Task: estimate the DFT-r2SCAN result for the (001) facet of Mn2CoAu (space group P4/nmm) (slab: large).
Answer: energy of hydrogen adsorption with the regularized-restored SCAN (r²SCAN) functional 0.19 eV, energy of oxygen adsorption with the regularized-restored SCAN (r²SCAN) functional 2.08 eV and hydrogen adsorption energy minus oxygen adsorption energy with the r2SCAN meta-GGA functional -1.89 eV

Task: estimate the DFT-r2SCAN result for a dilute O solute in Zr26N27 (space group Fm-3m).
Answer: enthalpy of solution of O substituting for N -2.93 eV, heat of solution of oxygen on the nitrogen sublattice at the solubility limit 1.28 eV and change in supercell volume on replacing one nitrogen atom with oxygen -0.2 Å3

Q: What does r²SCAN+rVV10 give for the (101) facet of indium(II) oxide (space group I4/mmm)?
A: The ionization potential (semilocal DFT) is 5.31 eV and the electron affinity (semilocal DFT) is 4.32 eV.

Q: What does DFT-r2SCAN give for BeB12H12 (space group C2/c)?
A: The ΔE_f is -0.21 eV atom⁻¹.

Task: estimate the r²SCAN+rVV10 result for gallium sesquisulfide (space group P-3m1).
Answer: theoretical density 3.86 g/cm^3, decomposition energy ΔE_d (compound minus competing phases) 68 meV per atom and cohesive energy (E_coh) 3.81 eV atom⁻¹
Measurements on Ga2S3 (Cc) find a cohesive energy of 3.92 eV per atom (heats of formation). Measurements on Ga2S3 (monoclinic, Cc) find a density of 3.7 g/cm³ (298 K).

Task: estimate the DFT-r2SCAN result for brownmillerite Sr2In2O5 (space group Ima2).
Answer: theoretical density 5.73 g/cm^3, decomposition energy ΔE_d (compound minus competing phases) 46 meV per atom and cohesive energy (E_coh) 4.87 eV atom⁻¹

Task: estimate the DFT-r2SCAN result for the (001) surface of BaLaScOsSiO3 (space group P4/nmm).
Answer: surface energy γ 0.62 J/m²

Task: estimate the RPBE result for the (110) facet of Heusler Co2TiSi (slab: large).
Answer: E_ads(N) from RPBE -1.36 eV

Q: What does DFT-HSE06 give for Ca2GaPN4 (space group I-4)?
A: The atomic volume is 12.4 Å³ per atom.

Q: What does PBE0 give for Sr2ZnWO6 (space group P21/c)?
A: The ΔE_f is -2.52 eV atom⁻¹.

Q: What does DFT-r2SCAN give for the (210) facet of MnPd2 (space group Pnma)?
A: The WF is 4.66 eV.

Task: estimate the r²SCAN+U result for MnGeO3 (space group Pbca).
Answer: calculated smallest valence-to-conduction band separation at the same k-point 1.80 eV

Task: estimate the DFT-r2SCAN result for Ni2Pd (space group Fd-3m).
Answer: theoretical density 10.24 g/cm^3, decomposition energy ΔE_d (compound minus competing phases) 82 meV per atom, cohesive energy (E_coh) 4.38 eV atom⁻¹ and DOS at E_F 1.37 per eV per atom

Task: estimate the DFT-r2SCAN result for SrLa7Cr4Ru4O24 (space group Pm).
Answer: ΔE_f -2.75 eV atom⁻¹

Task: estimate the DFT-r2SCAN result for Ti7V2PbSnC8 (space group P3m1).
Answer: atomic volume 11.9 Å³ per atom

Task: estimate the r²SCAN+rVV10 result for Sr2Ni2Zn (space group P-3m1).
Answer: theoretical density 4.56 g/cm^3, decomposition energy ΔE_d (compound minus competing phases) -18 meV per atom, cohesive energy (E_coh) 3.21 eV atom⁻¹ and DOS at E_F 0.80 per eV per atom

Task: estimate the DFT-r2SCAN result for BaIr3O6 (space group C2/m).
Answer: atomic volume 15.3 Å³ per atom

Q: What does DFT-r2SCAN give for the (131) facet of Mn3Ga2Al (space group Cmmm)?
A: The surface energy γ is 1.30 J/m².

Task: estimate the DFT-r2SCAN result for Mn2Fe2NiBi4 (space group C2/m).
Answer: ΔE_f 0.14 eV atom⁻¹

Q: What does DFT-r2SCAN give for the (101) facet of Ni2IrPt (space group P4/mmm)?
A: The WF is 4.93 eV.

Task: estimate the DFT-r2SCAN result for Ta2Ru3Cd2 (space group I4/mmm).
Answer: total magnetic moment per atom 0.00 Bohr magnetons per atom

Q: What does vdW-DF-cx give for Rb2Pt3SnTe6 (space group R-3m)?
A: The ΔE_f is -0.47 eV atom⁻¹.

Task: estimate the DFT-r2SCAN result for Th2MoTc2CoSi4 (space group Ibam) (remark: the magnetic order is undecided).
Answer: total magnetic moment per atom 0.11 Bohr magnetons per atom

Task: estimate the r²SCAN's harmonic phonons, and in part a learned potential's expansion of a structure that it relaxed and DFT didn't result for Al3AsP2 (space group Cmc21).
Answer: zero-point renormalization of the band gap (r2SCAN phonons) -86 meV, E_g(300 K) − E_g(static) with r2SCAN phonons -153 meV and temperature derivative of the energy gap at T ≈ 300 K, with r²SCAN phonons -0.346 meV/K

Task: estimate the DFT-r2SCAN result for the (201) facet of BaCuAl (space group P213).
Answer: WF 2.88 eV

Task: estimate the r²SCAN+rVV10 result for CsTi3InBi4 (space group P6/mmm).
Answer: shear modulus μ 16 GPa and elastic modulus 42 GPa

Q: What does RPBE give for the (11-21) facet of MoFeP (space group P-62m)?
A: The NH adsorption energy using the revised PBE functional of Hammer, Hansen and Nørskov is -0.70 eV, the NH2 adsorption energy using the revised PBE functional of Hammer, Hansen and Nørskov is -0.49 eV and the DFT-RPBE adsorption energy of NH relative to that of NH2 is -0.21 eV.

Q: What does r²SCAN+rVV10 give for K24Hg4BiAsTe10 (space group R3m)?
A: The bulk modulus B_0 is 16 GPa.

Task: estimate the DFT-r2SCAN result for anilite Cu7S4.
Answer: theoretical density 5.70 g/cm^3, decomposition energy ΔE_d (compound minus competing phases) 6 meV per atom, cohesive energy (E_coh) 3.79 eV atom⁻¹ and DOS at E_F 0.39 per eV per atom
In the lab, Cu7S4 (Pnma) shows a density of 5.68 g/cm³ (anilite, X-ray density).

Q: What does r²SCAN+rVV10 give for thallium phosphide (space group P-3m1)?
A: The shear modulus μ is 9 GPa and the elastic modulus is 25 GPa.

Task: estimate the r²SCAN+U result for CuCoAl2O6 (space group R3).
Answer: shear modulus μ 141 GPa and elastic modulus 352 GPa

Task: estimate the DFT-r2SCAN result for ordered Rb0.5Li0.5Ba0.5Ca0.5H3 (space group F-43m).
Answer: ΔE_f -0.49 eV atom⁻¹